First-principles data

formula & space group & case & method & remark & result \\
\hline
CoCaSb$_2$ & P4/nmm, tetragonal & Au replacing Co, sublattice concentration 1/8 & r2SCAN & doubtful & electronic DOS in a window of about ±0.4 eV centered on the Fermi energy 0.484 states/eV per atom; total spin moment per cell 8.168 μB \\
Cu$_3$NiMg$_2$ & R-3m, rhombohedral & neutral Mg vacancy, supercell size: 24 atoms & HSE06 & - & electronic DOS in a window of about ±0.4 eV centered on the Fermi energy 0.302 states/eV per atom \\
In$_6$Ag$_3$Sr$_2$ & P31m, trigonal & neutral In vacancy (10-fold site), supercell size: 33 atoms & HSE06 & - & electronic DOS in a window of about ±0.4 eV centered on the Fermi energy 0.387 states/eV per atom \\
Au$_2$Ni$_3$CoMn$_2$N & Fmm2, orthorhombic & - & r2SCAN & - & electronic DOS in a window of about ±0.4 eV centered on the Fermi energy 0.577 states/eV per atom; spin polarisation in the vicinity of the Fermi level -27.64 %; highest spin magnetic moment among all atomic sites 3.544 μB \\
Ti$_{10}$Ge$_3$Si$_3$ & P-62m, hexagonal & - & LDA & - & electronic DOS in a window of about ±0.4 eV centered on the Fermi energy 0.762 states/eV per atom \\
MnYBaS$_4$ & P2$_1$/m, monoclinic & K replacing Ba, sublattice concentration 1/4 & r2SCAN & - & electronic DOS in a window of about ±0.4 eV centered on the Fermi energy 0.269 states/eV per atom; spin polarisation in the vicinity of the Fermi level 99.74 %; total spin moment per cell 15 μB; highest spin magnetic moment among all atomic sites 3.481 μB \\
Cu$_4$Rh$_2$La & I4/mmm, tetragonal & - & r²SCAN+SOC & - & electronic DOS in a window of about ±0.4 eV centered on the Fermi energy 0.720 states/eV per atom \\
Mo1 Se8 Ti2 W1 & Imm2 & As-on-Se substitution (site 3 of 4), substitution level 1/16 & optB88-vdW & - & electronic DOS in a window of about ±0.4 eV centered on the Fermi energy 0.298 states/eV per atom \\
BiGa$_5$Sr$_5$ & P-6m2, hexagonal & neutral antisite Bi on the Ga sublattice (12-fold site), supercell size: 33 atoms & PBEsol & - & electronic DOS in a window of about ±0.4 eV centered on the Fermi energy 0.407 states/eV per atom \\
Al$_4$Ir$_3$Ru$_3$Ti$_2$ & Imm2, orthorhombic & - & OFR2 & - & electronic DOS in a window of about ±0.4 eV centered on the Fermi energy 0.270 states/eV per atom \\
Pt$_2$RhMg$_3$ & P-3m1, trigonal & - & PBEsol & - & electronic DOS in a window of about ±0.4 eV centered on the Fermi energy 0.244 states/eV per atom \\
SnGe$_8$C & Cm, monoclinic & - & BLYP & - & electronic DOS in a window of about ±0.4 eV centered on the Fermi energy 0.094 states/eV per atom \\
Cu$_4$Ni$_4$Sr$_3$ & I-42m, tetragonal & Ca replacing Sr, sublattice concentration 1/9 & PBEsol & doubtful: the average over energy may be far from the value at the Fermi level itself, and can even change the other way & electronic DOS in a window of about ±0.4 eV centered on the Fermi energy 0.766 states/eV per atom \\
Cr4ZnC2P & P-6m2 & In substituting for Zn, 1 in 4 & vdW-DF-cx & doubtful & electronic DOS in a window of about ±0.4 eV centered on the Fermi energy 0.977 states/eV per atom; spin polarisation in the vicinity of the Fermi level 4.05 %; total spin moment per cell 1.088 μB; highest spin magnetic moment among all atomic sites 0.806 μB \\
Ti$_2$SiAs$_3$ & P-4m2, tetragonal & neutral antisite As on the Si sublattice, supercell size: 48 atoms & r2SCAN & - & electronic DOS in a window of about ±0.4 eV centered on the Fermi energy 0.319 states/eV per atom \\
HgPd$_5$Se & P4/mmm, tetragonal & I replacing Se, sublattice concentration 1/4 & HSE06 & - & electronic DOS in a window of about ±0.4 eV centered on the Fermi energy 0.249 states/eV per atom \\
InCuSbS$_4$ & Imma, orthorhombic & - & PBEsol & - & electronic DOS in a window of about ±0.4 eV centered on the Fermi energy 0.293 states/eV per atom \\
Nb$_3$S$_4$ & P6$_3$/m, hexagonal & - & r²SCAN+rVV10 & - & electronic DOS in a window of about ±0.4 eV centered on the Fermi energy 0.407 states/eV per atom \\
InZnSc & P31m, trigonal & Ag replacing Zn (next to 3 In and 6 Sc), sublattice concentration 1/9 & r²SCAN+SOC & - & electronic DOS in a window of about ±0.4 eV centered on the Fermi energy 0.590 states/eV per atom \\
D011 nickel trialuminide & - & Cd replacing Al (3-fold site), sublattice concentration 1/24 & LDA & - & electronic DOS in a window of about ±0.4 eV centered on the Fermi energy 0.302 states/eV per atom \\
rutile vanadium dioxide & P4$_2$/mnm, tetragonal & Si replacing O, sublattice concentration 1/16 & PBEsol & - & electronic DOS in a window of about ±0.4 eV centered on the Fermi energy 0.476 states/eV per atom; spin polarisation in the vicinity of the Fermi level 73.89 %; total spin moment per cell 12 μB; highest spin magnetic moment among all atomic sites 1.421 μB \\
Nb2CrIr9 & P4/mmm & - & PBEsol & - & electronic DOS in a window of about ±0.4 eV centered on the Fermi energy 0.614 states/eV per atom; spin polarisation in the vicinity of the Fermi level 27.06 %; highest spin magnetic moment among all atomic sites 1.520 μB \\
SrAg6As2 & P4/mmm & Zn substituting for Ag (site 1 of 3), 1 in 24 & r2SCAN & - & electronic DOS in a window of about ±0.4 eV centered on the Fermi energy 0.301 states/eV per atom \\
Mo$_3$TiS$_2$Te$_6$ & P3m1, trigonal & Se replacing Te (site 1 of 6), sublattice concentration 1/24 & HSE06 & - & electronic DOS in a window of about ±0.4 eV centered on the Fermi energy 0.136 states/eV per atom \\